At the r²SCAN level, Cu3VTeS3 (R3m) shows a hydrostatic pressure coefficient of the energy gap of 1.9 meV/GPa, a computed slope of Eg versus the natural logarithm of volume of -0.08 eV, a computed slope of the minimum direct gap vs. ln(V/V0) of -0.66 eV and a bulk modulus of elasticity of 44.9 GPa.